LAK + Landauer transport predicts that interstitial O at the (8 -9 1 5)/(4 -3 -1 -15) asymmetric grain boundary (86°) of hcp Ru (number 120 of 143 candidate sites, most stable first, ranked by a machine-learned force field, solute areal density 0.97 nm⁻²) (remark: the same calculation in r2SCAN missed its lab check on pure metals' clean boundaries; the solute changed the boundary's structure) has a solute-induced increase in specific grain boundary resistance of 0.040 fΩ m², a resistance–area product (RA) of 0.862 fΩ m², an electron reflection coefficient R (mean), (8 -9 1 5) side incidence of 55.7 %, an electron reflection coefficient R (mean), (4 -3 -1 -15) side incidence of 61.5 % and a specific Landauer conductance (per unit area) of 0.6802 ×10¹⁵ S/m².